Computed values

At the rigid-ion Morse (force field) level, Ca$_2$O$_3$Zn [#71] shows a minimum optical phonon frequency ω$_{min}$ at the Γ point (imaginary modes negative) of -146.5 cm^-1.
According to PBE, titanium dioxide [#227] (uniaxial strain ε = -0.8% along [001]) has a minimum optical phonon frequency ω$_{min}$ at the Γ point (imaginary modes negative) of 24.40 cm^-1, a mean electronic dielectric constant ε$_∞$ of 3.224, a n$_∞$ (orientational average) of 1.795 and a birefringence (n$_e$ − n$_o$) of -0.011. When unstrained TiO2 (anatase, I41/amd) is measured, the refractive index is 2.52 (mean index). When unstrained TiO2 (rutile, P42/mnm) is measured, the electronic permittivity is 7.37 (weighted mean over directions) and the size of the birefringence is 0.287 (at 589 nm).
At the PET-OMat-S (machine-learned potential) level, IrNi$_6$PtSi$_8$ [#6] shows a minimum optical phonon frequency ω$_{min}$ at the Γ point (imaginary modes negative) of 74.07 cm^-1.
At the r2SCAN level, Al4PAs2Sb [R3m] (-0.5% uniaxial strain along [0001]) shows a minimum optical phonon frequency ω$_{min}$ at the Γ point (imaginary modes negative) of 53.19 cm^-1.
At the rev-vdW-DF2 level, chromium sulfide bromide [#59] (at 6 gigapascals) shows a minimum optical phonon frequency ω$_{min}$ at the Γ point (imaginary modes negative) of 81.84 cm^-1.
According to LDA, AlN$_2$Sc [#123] has a minimum optical phonon frequency ω$_{min}$ at the Γ point (imaginary modes negative) of 201.7 cm^-1.
According to MACE-MPA-0 (machine-learned potential), delta′-NbN [P63/mmc] (-0.8% biaxial strain in the (0001) plane) has a minimum optical phonon frequency ω$_{min}$ at the Γ point (imaginary modes negative) of 190.9 cm^-1.
At the PBE level, matlockite-type BaFI shows a minimum optical phonon frequency ω$_{min}$ at the Γ point (imaginary modes negative) of 58.34 cm^-1, a mean electronic dielectric constant ε$_∞$ of 3.630, a n$_∞$ (orientational average) of 1.905 and a birefringence (n$_e$ − n$_o$) of -0.058.
According to PET-OMat-S+D3(BJ) (machine-learned potential), BiCuILu [#156] has a minimum optical phonon frequency ω$_{min}$ at the Γ point (imaginary modes negative) of 29.78 cm^-1.
At the PET-OMat-S (machine-learned potential) level, a two-dimensional (2D) nanosheet of iron(II) telluride shows a minimum optical phonon frequency ω$_{min}$ at the Γ point (imaginary modes negative) of 82.74 cm^-1.
At the PBE+D3(BJ) level, GaBNAs [P-6m2] (+2% uniaxial strain along [11-20]) shows a minimum optical phonon frequency ω$_{min}$ at the Γ point (imaginary modes negative) of 18.81 cm^-1.
At the PET-MAD-S 1.6+D3(BJ) (machine-learned potential) level, Hg$_7$S$_5$Se$_2$ [#119] shows a minimum optical phonon frequency ω$_{min}$ at the Γ point (imaginary modes negative) of 17.04 cm^-1.
According to PET-OMat-S (machine-learned potential), Be$_3$MgS$_3$Se [#160] has a minimum optical phonon frequency ω$_{min}$ at the Γ point (imaginary modes negative) of 58.78 cm^-1.
According to GFN1-xTB (tight binding), rock-salt TiN [Fm-3m] (+2.4% biaxial strain in the (001) plane) has a minimum optical phonon frequency ω$_{min}$ at the Γ point (imaginary modes negative) of 224.7 cm^-1.
According to optB88-vdW, a two-dimensional (2D) nanosheet of tin diselenide (+6% in-plane biaxial strain) has a minimum optical phonon frequency ω$_{min}$ at the Γ point (imaginary modes negative) of 102.1 cm^-1.
At the MACE-MPA-0 (machine-learned potential) level, Hf2GeSiO8 [P3m1] shows a minimum optical phonon frequency ω$_{min}$ at the Γ point (imaginary modes negative) of -190.3 cm^-1.